Calculated properties

a collision-limit estimate on ωB97M-V//PBE0-D3(BJ) run on gas-phase reaction Hf(NMe2)3(NiPr2) → Hf(NMe2)3 + NiPr2 (remark: not checked against measurements) finished: log10 of an upper bound on the high-pressure rate constant in s⁻¹ (200 °C) = -23.6, log10 of an upper bound on the high-pressure rate constant in s⁻¹ (300 °C) = -15.9, log10 of an upper bound on the high-pressure rate constant in s⁻¹ (400 °C) = -10.5
r2SCAN ΔSCF on r2SCAN+rVV10 geometries run on pristine NiAl(110), N atom (bonded to 2 C and Zr; one of 2 alike) of intact adsorbed Zr(NMe2)4, at a coverage of 1.08/nm² (remark: not checked against measurements; the hole is probably overscreened in this small cell) finished: core-level N 1s binding-energy shift (relative to N bonded to 2 C and Zr in gaseous Zr(NMe2)4, after adding the adsorbate-free surface's work function) = 0.04 eV, final-state (screening) part of the N 1s shift (relative to N bonded to 2 C and Zr in gaseous Zr(NMe2)4, after adding the adsorbate-free surface's work function) = -1.61 eV